Computed values

compound  symmetry  case  functional  result
LiVMoO₆  No. 2  elements: metals  r2SCAN  lowest antisite pair formation energy 0.23 eV
Ag₄CdAl₃ (101̄0)  No. 156  -  PBEsol  surface energy 0.90 J m-2